Simulation summary

r2SCAN+rVV10 predicts that an unsupported 6-cation-layer (111) slab cleaved from ferroelectric o-HfO2 (Pca21) (P ∥ c, 1 × (OH⁻ at +P, H⁺ at −P), 2 Al_Hf + 1 V_O per 45 Å² cell, dopants in the −P surface cation layer) (remark: not checked against measurements; includes a lasting rearrangement of the host) has an average bond-vector distortion on doping, cation layer 1 counted from the P⁺ face of 0.00 Å, an average bond-vector distortion on doping, cation layer 2 counted from the P⁺ face of 0.00 Å, an average bond-vector distortion on doping, cation layer 3 counted from the P⁺ face of 0.01 Å, an average bond-vector distortion on doping, cation layer 4 counted from the P⁺ face of 0.03 Å, an average bond-vector distortion on doping, cation layer 5 counted from the P⁺ face of 0.12 Å and an average bond-vector distortion on doping, cation layer 6 counted from the P⁺ face of 0.69 Å.

r2SCAN+rVV10 predicts that a free-standing (001) film of 6 cation layers cut from antipolar orthorhombic (Pbca) HfO2 (indexed on a 10.0 × 5.2 × 5.0 Å cell, bare, doped with 2 N for O and 1 O vacancy per 52 Å² cell, dopants in the second cation layer) (remark: not checked against measurements; includes a move of the O vacancy to the surface) has a dopant-induced mean bond-vector change of cation layer 1 (layers counted from the face near the dopants) of 0.33 Å, a dopant-induced mean bond-vector change of cation layer 2 (layers counted from the face near the dopants) of 0.41 Å, a dopant-induced mean bond-vector change of cation layer 3 (layers counted from the face near the dopants) of 0.17 Å, a dopant-induced mean bond-vector change of cation layer 4 (layers counted from the face near the dopants) of 0.04 Å, a dopant-induced mean bond-vector change of cation layer 5 (layers counted from the face near the dopants) of 0.02 Å and a dopant-induced mean bond-vector change of cation layer 6 (layers counted from the face near the dopants) of 0.01 Å.

r2SCAN+rVV10 gives a freestanding (0001)-oriented α-Al2O3 (corundum structure, R-3c) film 7 cation layers thick (hkl for a, b, c = 4.8, 4.8, 13.0 Å, (2×2) lateral supercell, no adsorbates, 2 Mg_Al and 1 V_O in each 78 Å² surface cell, dopants in cation layer 1) (remark: not checked against measurements) a dopant-induced mean bond-vector change of cation layer 1 (layers counted from the face near the dopants) of 0.31 Å, a dopant-induced mean bond-vector change of cation layer 2 (layers counted from the face near the dopants) of 0.12 Å, a dopant-induced mean bond-vector change of cation layer 3 (layers counted from the face near the dopants) of 0.03 Å, a dopant-induced mean bond-vector change of cation layer 4 (layers counted from the face near the dopants) of 0.01 Å, a dopant-induced mean bond-vector change of cation layer 5 (layers counted from the face near the dopants) of 0.00 Å and a dopant-induced mean bond-vector change of cation layer 6 (layers counted from the face near the dopants) of 0.00 Å.

r2SCAN+rVV10 predicts that a free-standing (101) film of 6 cation layers cut from tetragonal (P42/nmc) ZrO2 (indexed on a 3.6 × 3.6 × 5.2 Å cell, with 2 H2O taken up on each face, doped with 1 La for Zr and 1 interstitial H per 45 Å² cell, dopants in the second cation layer) (remark: not checked against measurements) has a dopant-induced mean bond-vector change of cation layer 1 (layers counted from the face near the dopants) of 0.50 Å, a dopant-induced mean bond-vector change of cation layer 2 (layers counted from the face near the dopants) of 0.32 Å, a dopant-induced mean bond-vector change of cation layer 3 (layers counted from the face near the dopants) of 0.11 Å, a dopant-induced mean bond-vector change of cation layer 4 (layers counted from the face near the dopants) of 0.02 Å, a dopant-induced mean bond-vector change of cation layer 5 (layers counted from the face near the dopants) of 0.01 Å and a dopant-induced mean bond-vector change of cation layer 6 (layers counted from the face near the dopants) of 0.01 Å.